According to r²SCAN+rVV10 shifted to the HSE06 gap, BaAcGaS$_{4}$ (P2$_{1}$/m) has a photon energy hν at the 1 per micron onset of direct absorption of 3.76 eV, a theoretical energy difference ΔE (absorption onset minus band gap) of 1.06 eV, a photon energy hν at the 10 per micron onset of direct absorption of 4.43 eV, an α$_{dir}$(589 nm) of 0.00 per μm and an ideal PCE at 0.5 μm absorber thickness (direct transitions only) of 0.6 %.
According to r²SCAN+rVV10 shifted to the HSE06 gap, C$_{19}$H$_{15}$N$_{3}$O$_{3}$ (P$\bar{1}$) has a photon energy hν at the 1 per micron onset of direct absorption of 3.28 eV, a theoretical energy difference ΔE (absorption onset minus band gap) of 0.05 eV, a photon energy hν at the 10 per micron onset of direct absorption of 3.38 eV, an α$_{dir}$(589 nm) of 0.00 per μm and an ideal PCE at 0.5 μm absorber thickness (direct transitions only) of 2.3 %.
According to r²SCAN+rVV10 shifted to the HSE06 gap, stannic sulfide (Ibam) has a photon energy hν at the 1 per micron onset of direct absorption of 3.11 eV, a theoretical energy difference ΔE (absorption onset minus band gap) of 0.08 eV, a photon energy hν at the 10 per micron onset of direct absorption of 3.55 eV, an α$_{dir}$(589 nm) of 0.00 per μm and an ideal PCE at 0.5 μm absorber thickness (direct transitions only) of 3.5 %.
According to r²SCAN+rVV10 shifted to the HSE06 gap, LiOH·H$_{2}$O (C2/m) has a photon energy hν at the 1 per micron onset of direct absorption of 7.01 eV, a theoretical energy difference ΔE (absorption onset minus band gap) of 0.20 eV, a photon energy hν at the 10 per micron onset of direct absorption of 7.91 eV, an α$_{dir}$(589 nm) of 0.00 per μm and an ideal PCE at 0.5 μm absorber thickness (direct transitions only) of 0.0 %.
At the r²SCAN shifted to the HSE06 gap level, La$_{3}$PuO$_{4}$Cl$_{4}$ (Pmm2) shows a photon energy hν at the 1 per micron onset of direct absorption of 3.72 eV, a theoretical energy difference ΔE (absorption onset minus band gap) of 0.51 eV, a photon energy hν at the 10 per micron onset of direct absorption of 6.49 eV, an α$_{dir}$(589 nm) of 0.00 per μm and an ideal PCE at 0.5 μm absorber thickness (direct transitions only) of 0.9 %.
According to r²SCAN shifted to the HSE06 gap, BaAgPdF$_{6}$ (P1) has a photon energy hν at the 1 per micron onset of direct absorption of 2.81 eV, a theoretical energy difference ΔE (absorption onset minus band gap) of 0.07 eV, a photon energy hν at the 10 per micron onset of direct absorption of 3.28 eV, an α$_{dir}$(589 nm) of 0.00 per μm and an ideal PCE at 0.5 μm absorber thickness (direct transitions only) of 4.7 %.
At the r²SCAN+rVV10 shifted to the HSE06 gap level, C14H16O2 (P-1) shows a photon energy hν at the 1 per micron onset of direct absorption of 5.70 eV, a theoretical energy difference ΔE (absorption onset minus band gap) of 0.01 eV, a photon energy hν at the 10 per micron onset of direct absorption of 5.98 eV, an α$_{dir}$(589 nm) of 0.00 per μm and an ideal PCE at 0.5 μm absorber thickness (direct transitions only) of 0.0 %.
According to r²SCAN+rVV10 shifted to the HSE06 gap, CsKSnSeS$_{2}$ (C2/m) has a photon energy hν at the 1 per micron onset of direct absorption of 3.19 eV, a theoretical energy difference ΔE (absorption onset minus band gap) of 0.15 eV, a photon energy hν at the 10 per micron onset of direct absorption of 3.76 eV, an α$_{dir}$(589 nm) of 0.00 per μm and an ideal PCE at 0.5 μm absorber thickness (direct transitions only) of 2.7 %.
At the r²SCAN+rVV10 shifted to the HSE06 gap level, C$_{13}$H$_{9}$ClCu$_{2}$N$_{4}$ (P$\bar{1}$) shows a photon energy hν at the 1 per micron onset of direct absorption of 2.82 eV, a theoretical energy difference ΔE (absorption onset minus band gap) of 0.06 eV, a photon energy hν at the 10 per micron onset of direct absorption of 3.34 eV, an α$_{dir}$(589 nm) of 0.00 per μm and an ideal PCE at 0.5 μm absorber thickness (direct transitions only) of 6.6 %.
According to r²SCAN shifted to the HSE06 gap, Rb$_{3}$CmSb$_{2}$O$_{6}$ (P$\bar{3}$m1) has a photon energy hν at the 1 per micron onset of direct absorption of 3.93 eV, a theoretical energy difference ΔE (absorption onset minus band gap) of 0.35 eV, a photon energy hν at the 10 per micron onset of direct absorption of 4.07 eV, an α$_{dir}$(589 nm) of 0.00 per μm and an ideal PCE at 0.5 μm absorber thickness (direct transitions only) of 0.1 %.
At the r²SCAN shifted to the HSE06 gap level, niobium dioxide fluoride (Ima2) shows a photon energy hν at the 1 per micron onset of direct absorption of 4.08 eV, a theoretical energy difference ΔE (absorption onset minus band gap) of 0.34 eV, a photon energy hν at the 10 per micron onset of direct absorption of 4.29 eV, an α$_{dir}$(589 nm) of 0.00 per μm and an ideal PCE at 0.5 μm absorber thickness (direct transitions only) of 0.1 %.
According to r²SCAN+U shifted to the HSE06 gap, BaCrP$_{2}$O$_{7}$ (P$\bar{1}$) has a photon energy hν at the 1 per micron onset of direct absorption of 4.75 eV, a theoretical energy difference ΔE (absorption onset minus band gap) of 0.08 eV, a photon energy hν at the 10 per micron onset of direct absorption of 7.60 eV, an α$_{dir}$(589 nm) of 0.00 per μm and an ideal PCE at 0.5 μm absorber thickness (direct transitions only) of 0.0 %.
At the r²SCAN shifted to the HSE06 gap level, K(HF)(H$_{2}$PO$_{4}$) (P2$_{1}$/c) shows a photon energy hν at the 1 per micron onset of direct absorption of 8.83 eV, a theoretical energy difference ΔE (absorption onset minus band gap) of 1.04 eV, a photon energy hν at the 10 per micron onset of direct absorption of 9.44 eV, an α$_{dir}$(589 nm) of 0.00 per μm and an ideal PCE at 0.5 μm absorber thickness (direct transitions only) of 0.0 %.
At the r²SCAN+rVV10 shifted to the HSE06 gap level, C8H18N2NiO6 (P21) shows a photon energy hν at the 1 per micron onset of direct absorption of 6.15 eV, a theoretical energy difference ΔE (absorption onset minus band gap) of 0.40 eV, a photon energy hν at the 10 per micron onset of direct absorption of 7.38 eV, an α$_{dir}$(589 nm) of 0.00 per μm and an ideal PCE at 0.5 μm absorber thickness (direct transitions only) of 0.0 %.
According to r²SCAN shifted to the HSE06 gap, RbYbP$_{4}$O$_{12}$ (P2$_{1}$/c) has a photon energy hν at the 1 per micron onset of direct absorption of 5.04 eV, a theoretical energy difference ΔE (absorption onset minus band gap) of 0.02 eV, a photon energy hν at the 10 per micron onset of direct absorption of 11.36 eV, an α$_{dir}$(589 nm) of 0.00 per μm and an ideal PCE at 0.5 μm absorber thickness (direct transitions only) of 0.0 %.
According to r²SCAN+rVV10 shifted to the HSE06 gap, RbAg$_{2}$Cl$_{3}$ (Immm) has a photon energy hν at the 1 per micron onset of direct absorption of 4.04 eV, a theoretical energy difference ΔE (absorption onset minus band gap) of 1.23 eV, a photon energy hν at the 10 per micron onset of direct absorption of 4.94 eV, an α$_{dir}$(589 nm) of 0.00 per μm and an ideal PCE at 0.5 μm absorber thickness (direct transitions only) of 0.1 %.